DFT results

## unmodified copper (111), ordered monolayer of the sulfonic acid C18H38O3S (R-SO3H → RSO3* + ½ H2, R = octadecyl)
optB88-vdW on rev-vdW-DF2 geometries results
remark: this kind of calculation missed its lab check
packing density with the lowest energy per molecule (out of 3.64, 4.55 and 5.21): 4.55 molecules/nm²